With BEEF-vdW, we obtain for HgMgLi2N2 (R3m, rhombohedral) an energy of formation of -0.11 eV per atom. As measured, SrMoO4 (scheelite, I41/a) has a refractive index of 1.94 (single crystal). Calculations on SrMoO4 (strontium molybdate) (Cmcm, orthorhombic) with HSE06+BSE yield a binding energy of the lowest direct exciton of 2.101 eV, an energy of the lowest bright exciton of 3.734 eV and a refractive index at 589 nm with excitons of 1.891. With GGA-PBEsol, we obtain for NbV2Zr3N6 (P3m1, trigonal) an energy of formation of -1.49 eV per atom. With GGA-PBEsol, we obtain for AgGaTe2 (R-3m) (on the lattice of InGaTe2) a resistivity times mean free path, ρλ (in the basal plane) of 11.41 10⁻¹⁶ Ω m² and a resistivity times mean free path, ρλ (along c) of 12.88 10⁻¹⁶ Ω m².